Task: estimate the DD-RSH-CAM result for interstitial B in B-Ta2O5 (C2/c) (remark: a lower state may be missing; a less sure level; this method missed its lab check on levels).
Answer: emission FWHM at 300 K for hole capture in charge state +2 0.71 eV

Task: estimate the DD-RSH-CAM result for Ce on Zr's site in ZrO2 (Pca21) (remark: not checked against measurements).
Answer: emission FWHM at 300 K for hole capture in charge state -1 0.74 eV

Q: What does HSE06 give for a B-for-Ga substitution (BGa) in rhombohedral GaInO₄Zn (R3m)?
A: The full width at half maximum of the emission band at 300 K for electron capture at charge +1 is 0.63 eV.

Task: estimate the DD-RSH-CAM result for a Sb-for-Si substitution (SbSi) in tetragonal HfO₄Si (I4₁/amd) (remark: a charge may not be stable; this method missed its lab check on levels).
Answer: emission FWHM at 300 K for hole capture in charge state 0 0.88 eV

Q: What does DD-RSH-CAM give for a Cu-for-Mg substitution (CuMg) in B1 MgO (remark: this method missed its lab check on levels)?
A: The emission FWHM at 300 K for hole capture in charge state -1 is 0.82 eV.

Task: estimate the DD-RSH-CAM result for a Na-for-Ga substitution (NaGa) in α-Ga₂O₃.
Answer: full width at half maximum of the emission band at 300 K for electron capture at charge -1 0.76 eV

Q: What does HSE06 give for a Bi-for-Pb substitution (BiPb) in tetragonal O₃PbTi (P4mm) (remark: this method missed its lab check on levels)?
A: The emission FWHM at 300 K for hole capture in charge state 0 is 0.62 eV.

Task: estimate the DD-RSH-CAM result for a Nb-for-Y substitution (NbY) in cubic O₃Y₂ (Ia3̄) (at the 8a Wyckoff position with 6 O nearest neighbours, average distance 2.28 Å).
Answer: emission FWHM at 300 K for hole capture in charge state +1 0.74 eV